Computed values

DFT (r2SCAN) run on Ti2Ge in I4/mmm finished: modulus of elasticity in shear = 65.7 GPa, tensile modulus = 169 GPa, Poisson ratio (ν) = 0.28, density ρ = 5.72 g/cm^3, hydrostatic bulk modulus = 129 GPa, universal anisotropy index A^U = 2.2
r2SCAN+rVV10 run on La2N in R-3m finished: modulus of elasticity in shear = 16.8 GPa, tensile modulus = 45.2 GPa, Poisson ratio (ν) = 0.34, density ρ = 6.19 g/cm^3, hydrostatic bulk modulus = 47.7 GPa, universal anisotropy index A^U = 6.6
DFT (r2SCAN) run on ScCoCuIn in F-43m finished: modulus of elasticity in shear = 60.0 GPa, tensile modulus = 152 GPa, Poisson ratio (ν) = 0.26, density ρ = 7.32 g/cm^3, hydrostatic bulk modulus = 108 GPa, universal anisotropy index A^U = 0.94
DFT (r2SCAN) run on ZrTaNi6 in P-6m2 finished: modulus of elasticity in shear = 90.1 GPa, tensile modulus = 237 GPa, Poisson ratio (ν) = 0.32, density ρ = 10.5 g/cm^3, hydrostatic bulk modulus = 217 GPa, universal anisotropy index A^U = 0.32
DFT (r2SCAN) run on YNbAl4 in F-43m finished: modulus of elasticity in shear = 84.8 GPa, tensile modulus = 204 GPa, Poisson ratio (ν) = 0.20, density ρ = 4.49 g/cm^3, hydrostatic bulk modulus = 113 GPa, universal anisotropy index A^U = 0.01
DFT (r2SCAN) run on UPt in Cmcm finished: modulus of elasticity in shear = 30.6 GPa, tensile modulus = 84.4 GPa, Poisson ratio (ν) = 0.38, density ρ = 15.7 g/cm^3, hydrostatic bulk modulus = 116 GPa, universal anisotropy index A^U = 0.36
r2SCAN+rVV10 run on C8H8OS2 in P21 finished: modulus of elasticity in shear = 6.6 GPa, tensile modulus = 16.8 GPa, Poisson ratio (ν) = 0.28, density ρ = 1.59 g/cm^3, hydrostatic bulk modulus = 12.6 GPa, universal anisotropy index A^U = 0.63
DFT (r2SCAN) run on MgMnIr2 in P4/mmm finished: modulus of elasticity in shear = 107 GPa, tensile modulus = 270 GPa, Poisson ratio (ν) = 0.26, density ρ = 13.7 g/cm^3, hydrostatic bulk modulus = 191 GPa, universal anisotropy index A^U = 0.67
DFT (r2SCAN) run on Y2MgZr in P4/mmm finished: modulus of elasticity in shear = 27.9 GPa, tensile modulus = 69.9 GPa, Poisson ratio (ν) = 0.25, density ρ = 4.34 g/cm^3, hydrostatic bulk modulus = 46.9 GPa, universal anisotropy index A^U = 1.4
DFT (r2SCAN) run on YPd2Au4 in I4/mmm finished: modulus of elasticity in shear = 35.2 GPa, tensile modulus = 97.4 GPa, Poisson ratio (ν) = 0.39, density ρ = 14 g/cm^3, hydrostatic bulk modulus = 142 GPa, universal anisotropy index A^U = 1.1
DFT (r2SCAN) run on CaSeF6 in R-3 finished: modulus of elasticity in shear = 14.4 GPa, tensile modulus = 30.5 GPa, Poisson ratio (ν) = 0.06, density ρ = 3.13 g/cm^3, hydrostatic bulk modulus = 8.3 GPa, universal anisotropy index A^U = 7.4
DFT (r2SCAN) run on LaPtZnAl2 in P4/nmm finished: modulus of elasticity in shear = 37.9 GPa, tensile modulus = 101 GPa, Poisson ratio (ν) = 0.33, density ρ = 7.57 g/cm^3, hydrostatic bulk modulus = 97.0 GPa, universal anisotropy index A^U = 0.41